crystal, symmetry, system, theory, remark, result
cubic perovskite CsPbF3, -, -, r2SCAN+D3(BJ), doubtful, harmonic mean of the directional hole effective masses 0.357 m₀
orthorhombic TiC, #71, constrained to the TiB lattice, PW91, -, electronic density of states near the Fermi level (within about 0.4 eV) 0.170 states/eV per atom
trigonal TiCo6Pb3Si3, #156, -, DFT-r2SCAN, doubtful: it includes the strain energy of another functional's geometry, ΔHf 0.19 eV/atom
tetragonal In2CoF4, #139, -, DFT (LDA), -, magnetization M 0.43 μB/atom